At the r2SCAN+U level, VO2(M1) shows a magnetisation μ_0M of 0.39 T.